Calculated properties

| compound | symmetry | case | method | mean distance to the nearest neighbour [Å] | distance between the film's outermost nuclei [Å] | shortest distance between two atoms [Å] |
|---|---|---|---|---|---|---|
| iron monoaluminide (110) | Pm-3m, no. 221 | 6.2-Å-thick slab | GGA-PBEsol | 2.448 | 4.278 | 2.429 |
| RhPt | R-3m | (11-20) surface, 5.5 Å film | GGA-PBE | 2.631 | 4.003 | 2.621 |
| TaSiAs (100) | P4/nmm, no. 129 | 7.0-Å-thick slab | GGA-PBEsol | 2.561 | 5.247 | 2.455 |
| HfNb₂C₃ (hafnium niobium carbide) | C2/m, no. 12 | (100) facet, 4.8-Å-thick slab | GGA-PBE | 2.188 | 3.139 | 2.144 |